Computed values

NaAlSi (100) surface [P4/nmm, no. 129], 4.1 Å thin film
functional: r2SCAN
remark: doubtful: it includes the strain energy of another functional's geometry
surface energy: 0.72 J/m²

CuZnO$_2$ (110) surface [Pmma, no. 51], 3.9 Å thin film
functional: PBEsol
surface energy: 0.43 J/m²

HfPtGe$_2$ (100) surface [Pmn2$_1$, no. 31], 5.8 Å thin film
functional: PET-OMAD-S (machine-learned potential)
surface energy: 1.46 J/m²

LaNi$_2$SnSi (100) surface [I4mm, no. 107], 4.3 Å thin film
functional: PBEsol
remark: doubtful: it includes the strain energy of another functional's geometry
surface energy: 1.44 J/m²

α-CTa2 [P-3m1], (11-20) surface, 4.6 Å film
functional: PBEsol
surface energy: 3.71 J/m²

V$_2$NbTa$_2$C$_5$ (010) surface [Immm, no. 71], 4.4 Å thin film
functional: PBE
surface energy: 1.52 J/m²

CoCuSn2 [P-3m1], (10-10) surface, 13.8 Å film
functional: PBE
remark: doubtful: it includes the strain energy of another functional's geometry
surface energy: 1.02 J/m²

Al$_3$PAs$_2$ (11$\bar{2}$0) surface [P3m1, no. 156], 4.0 Å thin film
functional: PBE
surface energy: 0.60 J/m²

Zn2SSe [P63mc], (10-10) surface, 6.7 Å film
functional: PET-OMat-S (machine-learned potential)
surface energy: 0.38 J/m²

zinc-blende indium phosphide (110) surface [F$\bar{4}$3m, no. 216], 8.3 Å thin film
functional: PBEsol
surface energy: 0.69 J/m²
measured: surface energy 0.86 J/m² (single crystal, (110) face, indentation bend fracture)

ScNb (11$\bar{2}$0) surface [P$\bar{6}$m2, no. 187], 6.1 Å thin film
functional: PBE
surface energy: 1.35 J/m²

ZrSiC$_2$ (11$\bar{2}$0) surface [R3m, no. 160], 8.2 Å thin film
functional: PET-OMat-S (machine-learned potential)
surface energy: 1.11 J/m²

GeSiCSn (11$\bar{2}$0) surface [R3m, no. 160], 5.7 Å thin film
functional: PBEsol
remark: doubtful: it includes the strain energy of another functional's geometry
surface energy: 1.26 J/m²

sodium chromium disulfide (11$\bar{2}$0) surface [P$\bar{3}$m1, no. 164], 7.0 Å thin film
functional: PBE+U
remark: doubtful: it includes the strain energy of another functional's geometry
surface energy: 0.82 J/m²

NaYAgIn [P4mm], (110) surface, 10.3 Å film
functional: PET-OMat-S (machine-learned potential)
surface energy: 0.57 J/m²

strontium subnitride (11$\bar{2}$0) surface [R$\bar{3}$m, no. 166], 7.6 Å thin film
functional: PBE
remark: doubtful: it includes the strain energy of another functional's geometry
surface energy: 0.55 J/m²

thortveitite-type magnesium pyroarsenate (110) surface, 10.2 Å thin film
functional: r2SCAN
remark: doubtful: the cells may differ in a second way, such as a distortion that only some of them made, so their differences needn't come from the stated change
surface energy: 0.60 J/m²

RuNi (10$\bar{1}$0) surface [R$\bar{3}$m, no. 166], 6.1 Å thin film
functional: PBEsol
remark: doubtful: it includes the strain energy of another functional's geometry
surface energy: 2.90 J/m²

ZrN [P63/mmc], (10-10) surface, 8.2 Å film
functional: PET-OMAD-S (machine-learned potential)
surface energy: 2.14 J/m²

CoFe (110) surface [Pm$\bar{3}$m, no. 221], 7.8 Å thin film
functional: PET-OMat-S (machine-learned potential)
surface energy: 2.32 J/m²

rhodium ditelluride (100) surface [Pnnm, no. 58], 5.4 Å thin film
functional: PBE
remark: doubtful: it includes the strain energy of another functional's geometry
surface energy: 0.85 J/m²

TiNbSi2 [Immm], (100) surface, 5.4 Å film
functional: MACE-MPA-0 (machine-learned potential)
surface energy: 2.00 J/m²

PtPdSe$_4$ (010) surface [P2$_1$/c, no. 14], 5.9 Å thin film
functional: PBE
remark: doubtful: it includes the strain energy of another functional's geometry
surface energy: 0.37 J/m²

Pt2Mo-type VNi$_2$ (001) surface [Immm, no. 71], 11.3 Å thin film
functional: PBEsol
surface energy: 3.05 J/m²

gold (111) surface [Fm$\bar{3}$m, no. 225], 7.1 Å thin film
functional: PBE
remark: doubtful: it includes the strain energy of another functional's geometry
surface energy: 0.66 J/m²
measured: Au (fcc, Fm-3m): mean surface energy 1.4 J/m²

Al$_2$AsSb (11$\bar{2}$0) surface [R3m, no. 160], 6.3 Å thin film
functional: PBEsol
remark: doubtful: it includes the strain energy of another functional's geometry
surface energy: 0.70 J/m²

Al3Sb2P [Cmc21], (110) surface, 12.5 Å film
functional: PBEsol
surface energy: 0.67 J/m²

indium (001) surface [Im$\bar{3}$m, no. 229], 11.4 Å thin film
functional: PBE
surface energy: 0.39 J/m²
measured: In (I4/mmm): mean surface energy 0.674 J/m² (high temperature, near melting point)

alpha-quartz silica (0001) surface, 9.1 Å thin film
functional: r2SCAN
remark: doubtful: it includes the strain energy of another functional's geometry
surface energy: 2.58 J/m²
measured: SiO2 (quartz, P3121): mean surface energy 0.78 J/m² (powder)

CdMnS$_2$ (100) surface [Pmn2$_1$, no. 31], 4.1 Å thin film
functional: SevenNet-l3i5 (machine-learned potential)
surface energy: 0.29 J/m²

CoNiCu2 [Pmmm], (110) surface, 6.1 Å film
functional: EAM (force field)
surface energy: 1.66 J/m²

scandia (11$\bar{2}$0) surface [R3m, no. 160], 10.2 Å thin film
functional: PBE
remark: doubtful: it includes the strain energy of another functional's geometry
surface energy: 0.70 J/m²